tetragonal Co2MnSe3 (space group No. 119) / DFT-r2SCAN / misfit strain for the best symmetry-preserving match to Fe(001): 2.2 % / smallest commensurate supercell area on Fe(001) with at most 2% strain: 123 Å² / ε_misfit for the best simple lattice match to Fe(001) without symmetry breaking: 2.2 % / epitaxial strain on Fe(001) (best simple match): 2.2 %